Relaxed structures from a DFT study of B on Al's site at the As core of the 30° Shockley partial in AlAs (F-43m)

They can include metastable forms and reference structures, such as a clean host or a free molecule. Learned potentials proposed many of the starting structures, and made any amorphous part.

The defect in the dipole's cell (Al287As288B), relaxed in r2SCAN:
576
Lattice="21.4726 -19.6914 0.9582 20.3661 19.6914 -0.876 0 0 16.0645" pbc="T T T"
As 12.511 9.401 -0.372
Al 14.847 10.221 -0.251
Al 28.769 10.239 -0.313
As 17.214 6.141 -0.204
As 24.186 6.131 -0.176
Al 26.498 6.946 -0.232
Al 19.54 6.952 -0.171
As 19.514 9.41 -0.185
As 26.466 9.405 -0.234
Al 21.836 10.225 -0.181
As 14.877 12.686 -0.226
Al 17.21 13.507 -0.152
Al 24.155 13.502 -0.175
Al 17.286 3.688 -0.136
Al 24.256 3.673 -0.12
As 21.84 12.684 -0.144
As 17.279 15.968 -0.062
As 24.184 15.961 -0.096
Al 22.06 0.399 0.024
Al 19.613 16.806 -0.04
Al 15.167 0.43 0.086
Al 26.907 -2.864 0.222
Al 12.987 -2.862 0.314
As 12.864 -0.363 0.328
As 29.343 -6.96 0.384
As 31.693 -3.601 0.37
Al 10.742 -6.303 0.467
Al 31.671 -6.086 0.475
As 10.777 -3.89 0.474
As 8.402 -7.009 0.593
Al 6.118 -2.9 0.712
Al 34.048 -2.821 0.827
As 6.218 -0.433 0.884
Al 3.962 0.438 0.977
As 41.287 -0.422 1.067
Al 38.985 0.412 1.13
As 34.214 -0.376 1.226
As 4.248 2.885 1.211
Al 6.605 3.687 1.275
As 6.659 6.146 1.377
Al 34.545 3.75 1.476
As 34.584 6.201 1.511
As 32.238 3.02 1.634
Al 9.011 6.916 1.558
Al 11.348 10.259 1.61
As 11.479 2.525 1.724
As 13.683 6.081 1.712
Al 29.954 7.008 1.657
As 29.937 9.455 1.676
As 9.8 -0.513 1.763
Al 13.739 3.604 1.797
Al 27.723 3.68 1.827
As 20.709 6.136 1.843
As 27.662 6.142 1.769
Al 16.018 6.926 1.791
Al 23.027 6.951 1.832
As 16.013 9.393 1.767
As 22.999 9.411 1.822
Al 18.343 10.219 1.82
Al 25.314 10.228 1.782
As 25.315 12.69 1.815
As 30.079 -0.431 1.918
As 18.458 2.864 1.892
As 25.419 2.857 1.893
Al 20.777 3.679 1.903
As 18.363 12.682 1.857
Al 20.688 13.506 1.873
Al 23.066 16.804 1.937
As 23.248 -0.422 2.036
B 11.719 0.364 1.976
Al 25.557 0.399 2.002
As 20.745 15.968 1.96
As 16.302 -0.414 2.095
Al 18.605 0.412 2.05
As 18.763 -16.815 2.208
Al 21.078 -15.986 2.171
As 21.144 -13.525 2.247
Al 21.137 -6.148 2.249
As 21.075 -3.691 2.177
Al 16.433 -2.869 2.205
Al 23.394 -2.876 2.181
Al 16.525 -12.686 2.307
Al 23.467 -12.707 2.256
As 16.528 -10.228 2.33
As 23.49 -10.246 2.283
Al 18.842 -9.419 2.285
Al 25.819 -9.432 2.326
As 18.819 -6.961 2.266
As 25.811 -6.972 2.296
Al 14.177 -6.162 2.348
As 14.137 -3.704 2.297
As 28.097 -3.693 2.271
Al 30.421 -2.833 2.306
Al 32.213 0.667 2.302
Al 28.141 -6.152 2.367
Al 9.612 -2.954 2.398
As 30.501 -10.294 2.47
Al 11.893 -9.45 2.464
As 11.879 -7.001 2.495
As 32.841 -6.952 2.514
Al 7.258 -6.179 2.612
Al 35.185 -6.161 2.728
As 7.294 -3.716 2.665
As 35.242 -3.699 2.816
Al 7.597 0.435 2.75
Al 37.596 -2.886 2.911
As 2.856 -0.423 2.976
Al 0.561 0.421 3.033
As 37.823 -0.43 3.115
Al 35.52 0.374 3.215
As 7.831 2.841 3.273
As 35.667 2.857 3.444
Al 33.431 6.997 3.54
Al 10.221 3.523 3.594
As 10.2 6.023 3.575
As 12.514 9.405 3.64
Al 31.143 3.823 3.675
As 31.102 6.257 3.662
Al 12.511 6.926 3.692
Al 28.779 10.249 3.698
As 14.95 2.86 3.84
As 28.887 2.858 3.824
As 17.21 6.132 3.813
As 24.191 6.135 3.838
Al 19.537 6.949 3.844
Al 26.503 6.958 3.781
As 19.516 9.408 3.829
As 26.472 9.417 3.78
Al 14.847 10.228 3.763
Al 21.838 10.228 3.834
As 14.869 12.695 3.79
Al 24.169 13.513 3.838
As 12.602 -0.336 3.906
As 21.946 2.858 3.92
Al 17.28 3.676 3.885
Al 24.256 3.676 3.893
As 21.851 12.69 3.869
Al 17.203 13.509 3.866
As 24.23 15.979 3.913
As 26.685 -0.424 4.045
Al 15.007 0.415 4.014
Al 22.087 0.403 4.034
Al 28.99 0.379 3.963
As 17.262 15.97 3.961
Al 19.593 16.804 3.979
As 19.786 -0.418 4.051
As 22.228 -16.809 4.173
Al 17.602 -15.992 4.231
Al 24.559 -15.983 4.183
As 17.602 -3.692 4.209
As 24.572 -3.697 4.212
Al 19.909 -2.873 4.176
Al 26.896 -2.872 4.246
Al 12.921 -2.81 4.231
As 17.667 -13.525 4.301
As 24.629 -13.523 4.268
Al 19.982 -12.704 4.263
Al 26.962 -12.709 4.331
As 19.999 -10.242 4.291
As 26.997 -10.244 4.348
Al 22.32 -9.426 4.287
As 15.35 -6.968 4.339
As 22.304 -6.966 4.266
Al 24.629 -6.155 4.291
Al 17.659 -6.148 4.276
As 13.068 -10.251 4.441
Al 15.372 -9.423 4.352
As 29.347 -6.955 4.399
As 31.707 -3.591 4.382
Al 29.335 -9.434 4.452
Al 10.69 -6.144 4.486
Al 31.676 -6.081 4.488
As 10.645 -3.652 4.502
As 8.396 -6.987 4.607
Al 6.186 -2.884 4.717
Al 34.086 -2.851 4.83
As 6.462 -0.42 4.806
Al 4.112 0.415 4.941
Al 32.282 0.666 4.891
As 41.221 -0.422 5.094
Al 38.923 0.415 5.166
As 4.273 2.872 5.217
As 34.424 -0.443 5.26
Al 6.619 3.679 5.28
As 6.668 6.141 5.379
Al 34.569 3.755 5.477
As 34.593 6.204 5.531
Al 9.019 6.907 5.551
Al 11.348 10.261 5.622
As 11.399 2.799 5.716
As 32.28 2.998 5.654
As 13.696 6.121 5.731
Al 29.948 7.018 5.686
As 29.935 9.463 5.695
Al 13.743 3.657 5.815
Al 27.713 3.685 5.816
As 27.658 6.146 5.782
Al 16.031 6.946 5.807
Al 23.025 6.944 5.846
As 16.02 9.407 5.781
As 22.991 9.402 5.838
Al 18.35 10.225 5.835
Al 25.306 10.213 5.799
As 25.293 12.668 5.835
As 18.46 2.861 5.907
As 25.41 2.857 5.906
Al 20.778 3.674 5.918
As 20.706 6.131 5.857
As 18.369 12.686 5.868
Al 20.693 13.51 5.884
Al 23.071 16.811 5.935
As 16.268 -0.413 6.009
As 30.274 -0.365 5.961
Al 18.583 0.407 6.017
Al 25.524 0.399 6.034
As 20.752 15.972 5.964
As 23.224 -0.425 6.065
Al 11.626 0.384 6.15
As 18.747 -16.813 6.226
Al 21.066 -15.983 6.189
As 14.11 -3.669 6.234
As 21.07 -3.691 6.201
Al 16.418 -2.865 6.194
Al 23.388 -2.878 6.202
As 21.139 -13.522 6.265
Al 16.531 -12.682 6.325
Al 23.462 -12.699 6.274
As 23.491 -10.238 6.299
Al 18.843 -9.416 6.305
Al 25.821 -9.424 6.344
As 18.817 -6.959 6.289
As 25.819 -6.961 6.313
Al 14.171 -6.138 6.33
Al 21.134 -6.148 6.269
As 28.122 -3.671 6.284
Al 30.451 -2.796 6.319
As 16.53 -10.226 6.354
Al 11.893 -9.451 6.447
As 11.881 -7.003 6.44
Al 28.152 -6.137 6.382
As 30.504 -10.299 6.476
As 32.839 -6.95 6.53
Al 7.234 -6.216 6.639
Al 9.53 -3.008 6.63
As 7.228 -3.77 6.72
Al 35.181 -6.159 6.754
As 35.229 -3.697 6.857
Al 37.581 -2.878 6.938
As 2.883 -0.413 6.918
Al 0.581 0.42 7.001
Al 7.363 0.441 6.962
As 9.535 -0.602 7.231
As 37.773 -0.419 7.174
Al 35.47 0.435 7.304
As 7.782 2.859 7.311
As 35.666 2.894 7.474
Al 10.166 3.608 7.647
As 10.177 6.085 7.613
Al 33.425 7.007 7.555
Al 31.121 3.76 7.666
As 31.11 6.212 7.667
Al 12.51 6.944 7.712
As 12.515 9.419 7.657
Al 28.767 10.236 7.717
As 14.965 2.862 7.847
As 28.853 2.883 7.83
As 17.217 6.143 7.828
Al 26.497 6.944 7.8
As 19.514 9.41 7.846
As 26.464 9.401 7.797
Al 14.852 10.231 7.779
As 14.879 12.694 7.805
Al 29.024 0.431 7.914
As 21.941 2.854 7.939
Al 17.284 3.689 7.895
Al 24.254 3.671 7.913
As 24.184 6.129 7.856
Al 19.542 6.952 7.859
Al 21.835 10.223 7.85
As 21.835 12.682 7.887
Al 17.213 13.511 7.879
Al 24.149 13.498 7.855
As 24.172 15.958 7.933
As 26.721 -0.415 8.033
Al 15.217 0.416 8.049
As 17.28 15.971 7.969
Al 19.613 16.807 7.991
As 12.966 -0.45 8.079
As 19.729 -0.414 8.063
Al 22.047 0.397 8.053
As 22.233 -16.81 8.179
Al 24.564 -15.984 8.186
As 17.572 -3.681 8.22
As 24.579 -3.691 8.227
Al 19.886 -2.868 8.19
Al 17.608 -15.984 8.256
As 17.67 -13.518 8.321
As 24.633 -13.524 8.274
Al 19.985 -12.7 8.283
Al 26.97 -12.718 8.341
As 20.003 -10.238 8.309
Al 22.323 -9.423 8.306
As 22.308 -6.963 8.284
As 15.324 -6.945 8.347
Al 17.641 -6.14 8.291
Al 24.634 -6.15 8.307
Al 13.007 -2.911 8.286
Al 26.906 -2.866 8.256
As 26.999 -10.251 8.361
Al 15.357 -9.408 8.364
As 29.345 -6.961 8.413
As 31.694 -3.6 8.402
As 13.046 -10.227 8.457
Al 29.336 -9.44 8.462
Al 10.741 -6.305 8.493
Al 31.673 -6.085 8.505
As 10.776 -3.893 8.495
As 8.399 -7.013 8.623
Al 6.102 -2.9 8.742
Al 34.049 -2.82 8.859
As 6.152 -0.428 8.888
Al 3.914 0.445 8.994
As 41.288 -0.42 9.099
Al 38.985 0.412 9.162
As 4.239 2.888 9.243
As 34.216 -0.375 9.259
Al 6.598 3.688 9.31
As 6.657 6.148 9.409
Al 34.546 3.751 9.509
As 34.584 6.203 9.544
Al 9.003 6.935 9.59
Al 11.349 10.266 9.643
As 11.444 2.822 9.703
As 32.238 3.021 9.667
As 13.708 6.142 9.743
Al 29.953 7.007 9.689
As 29.936 9.454 9.707
As 9.6 -0.611 9.77
Al 13.765 3.685 9.819
As 27.661 6.141 9.802
Al 16.04 6.957 9.823
As 16.024 9.417 9.8
Al 25.308 10.217 9.814
As 25.299 12.674 9.846
As 18.453 2.863 9.925
As 25.417 2.855 9.925
Al 20.773 3.676 9.935
Al 27.721 3.679 9.859
As 20.706 6.133 9.875
Al 23.024 6.946 9.864
As 22.993 9.404 9.855
Al 18.352 10.23 9.853
As 18.367 12.69 9.89
Al 20.69 13.51 9.906
As 30.08 -0.432 9.95
Al 25.547 0.398 10.034
As 20.744 15.971 9.993
Al 23.063 16.805 9.97
As 16.282 -0.41 10.122
As 23.234 -0.421 10.068
Al 11.789 0.405 10.055
Al 18.59 0.41 10.079
As 18.763 -16.815 10.241
Al 21.078 -15.985 10.203
As 21.066 -3.686 10.209
Al 16.426 -2.865 10.235
Al 23.387 -2.875 10.213
As 21.145 -13.524 10.28
Al 16.523 -12.678 10.34
Al 23.469 -12.707 10.289
As 23.492 -10.246 10.316
Al 18.839 -9.413 10.318
As 18.812 -6.954 10.299
As 25.812 -6.972 10.329
Al 21.131 -6.144 10.281
As 14.126 -3.691 10.324
As 28.099 -3.696 10.304
Al 30.422 -2.834 10.339
Al 32.214 0.667 10.334
As 16.522 -10.218 10.364
Al 25.821 -9.433 10.36
Al 14.173 -6.152 10.376
Al 28.144 -6.156 10.4
Al 9.564 -3.01 10.421
As 30.499 -10.28 10.503
Al 11.891 -9.447 10.496
As 11.876 -6.998 10.526
As 32.842 -6.946 10.547
Al 7.24 -6.205 10.643
As 7.256 -3.754 10.698
Al 35.186 -6.158 10.761
As 35.244 -3.697 10.849
Al 7.51 0.415 10.77
Al 37.599 -2.884 10.944
As 2.851 -0.422 11.014
As 37.827 -0.429 11.15
Al 0.558 0.42 11.07
Al 35.522 0.374 11.249
As 7.824 2.824 11.302
As 35.667 2.858 11.477
Al 10.192 3.591 11.646
As 10.186 6.072 11.628
Al 33.431 7 11.573
Al 31.143 3.824 11.708
As 31.101 6.258 11.694
Al 12.514 6.942 11.73
As 12.515 9.417 11.675
Al 28.778 10.246 11.731
As 17.212 6.135 11.845
Al 26.501 6.956 11.814
As 26.471 9.414 11.812
Al 14.849 10.236 11.797
As 14.871 12.701 11.824
As 14.942 2.86 11.866
As 28.887 2.858 11.856
Al 17.274 3.678 11.915
Al 24.253 3.674 11.926
As 24.19 6.133 11.871
Al 19.539 6.95 11.877
As 19.516 9.409 11.862
Al 21.838 10.227 11.867
As 21.849 12.689 11.902
Al 17.205 13.512 11.9
Al 24.166 13.509 11.871
As 24.223 15.975 11.947
Al 28.989 0.379 11.994
As 21.943 2.857 11.952
As 17.264 15.973 11.996
Al 19.595 16.806 12.014
As 19.762 -0.415 12.093
As 26.683 -0.425 12.074
Al 15.074 0.413 12.108
Al 22.071 0.401 12.069
As 22.227 -16.809 12.206
Al 24.557 -15.982 12.217
As 17.59 -3.685 12.246
As 24.57 -3.697 12.243
Al 19.9 -2.87 12.211
As 12.741 -0.421 12.226
Al 17.602 -15.991 12.263
As 17.667 -13.524 12.331
As 24.63 -13.522 12.302
Al 19.983 -12.703 12.295
As 19.998 -10.241 12.322
Al 22.32 -9.425 12.319
As 22.302 -6.966 12.297
Al 24.629 -6.155 12.322
Al 17.651 -6.142 12.311
Al 12.952 -2.872 12.326
Al 26.895 -2.873 12.277
Al 26.965 -12.71 12.368
As 26.998 -10.245 12.382
Al 15.367 -9.41 12.387
As 29.349 -6.957 12.435
As 15.338 -6.949 12.381
As 31.708 -3.592 12.415
As 13.066 -10.247 12.474
Al 29.337 -9.437 12.493
Al 10.685 -6.141 12.519
Al 31.677 -6.082 12.523
As 10.642 -3.649 12.53
As 8.393 -6.992 12.639
Al 6.179 -2.899 12.753
Al 34.087 -2.851 12.863
As 6.454 -0.434 12.856
Al 32.283 0.666 12.923
Al 4.11 0.412 12.982
As 41.228 -0.421 13.136
Al 38.928 0.414 13.202
As 4.274 2.869 13.25
As 34.424 -0.443 13.292
Al 6.623 3.671 13.31
As 6.669 6.134 13.417
Al 34.569 3.755 13.509
As 34.593 6.205 13.562
Al 9.017 6.902 13.618
As 11.403 2.79 13.744
As 32.28 2.998 13.686
Al 29.948 7.018 13.719
As 29.935 9.464 13.729
Al 11.348 10.258 13.662
Al 13.741 3.659 13.845
Al 27.713 3.685 13.848
As 13.695 6.123 13.764
As 27.658 6.147 13.815
Al 16.031 6.946 13.839
As 16.02 9.408 13.814
Al 25.307 10.215 13.831
As 18.457 2.861 13.939
As 25.41 2.857 13.938
As 20.706 6.131 13.891
Al 23.025 6.945 13.879
As 22.992 9.403 13.871
Al 18.35 10.226 13.868
As 18.37 12.687 13.902
As 25.297 12.671 13.868
Al 20.694 13.511 13.918
As 30.274 -0.365 13.991
Al 20.776 3.674 13.951
As 20.755 15.972 13.999
Al 23.076 16.81 13.973
As 16.264 -0.411 14.12
As 23.223 -0.425 14.094
Al 18.581 0.408 14.083
Al 25.523 0.399 14.064
Al 21.067 -15.984 14.222
As 21.069 -3.691 14.231
Al 16.422 -2.865 14.245
Al 23.387 -2.878 14.232
As 18.748 -16.813 14.258
As 21.14 -13.523 14.297
Al 23.463 -12.7 14.307
As 23.491 -10.239 14.331
Al 18.843 -9.416 14.336
As 18.816 -6.959 14.319
As 25.819 -6.962 14.344
Al 21.134 -6.148 14.3
As 14.113 -3.664 14.34
As 28.122 -3.671 14.315
Al 11.666 0.404 14.332
Al 16.531 -12.682 14.355
As 16.529 -10.225 14.383
Al 25.821 -9.425 14.378
Al 14.17 -6.135 14.394
Al 28.152 -6.137 14.415
Al 30.451 -2.796 14.351
As 30.504 -10.304 14.526
Al 11.892 -9.448 14.48
As 11.878 -6.998 14.475
As 32.838 -6.952 14.566
Al 7.239 -6.213 14.672
Al 9.546 -2.998 14.669
Al 35.18 -6.16 14.789
As 7.241 -3.766 14.752
As 35.229 -3.698 14.891
Al 37.581 -2.878 14.972
As 2.903 -0.415 14.969
Al 0.595 0.418 15.044
Al 7.388 0.435 15.002
As 37.772 -0.419 15.208
As 9.57 -0.589 15.297
Al 35.47 0.434 15.336
As 7.79 2.85 15.343
As 35.666 2.894 15.505
Al 33.425 7.006 15.586
Al 10.194 3.512 15.725
Al 31.121 3.759 15.698
As 10.187 6.018 15.671
As 31.111 6.212 15.7
Al 12.503 6.921 15.753
Al 29.025 0.432 15.945
As 14.966 2.866 15.878
As 28.853 2.883 15.862
As 21.943 2.855 15.97
As 19.748 -0.416 16.107
As 26.723 -0.414 16.062
As 22.236 -16.811 16.213
Al 24.567 -15.987 16.221
Al 19.895 -2.871 16.226
Al 17.609 -15.985 16.287
As 24.632 -13.526 16.308
Al 19.984 -12.702 16.314
As 20.003 -10.24 16.339
Al 22.323 -9.424 16.337
As 22.309 -6.964 16.313
Al 17.647 -6.145 16.326
Al 24.634 -6.15 16.337
As 17.584 -3.687 16.259
As 24.581 -3.691 16.257
As 17.67 -13.521 16.351
Al 26.968 -12.721 16.376
As 26.997 -10.253 16.394
Al 15.36 -9.417 16.399
As 15.333 -6.958 16.39
As 13.047 -10.228 16.489
Al 29.334 -9.438 16.502
